## SrMgCuZn$_{2}$ (space group Imm2, No. 44)
r²SCAN results
shortest Cu–Zn bond length: 2.52 Å
shortest Mg–Cu bond length: 2.63 Å
shortest Sr–Cu bond length: 3.25 Å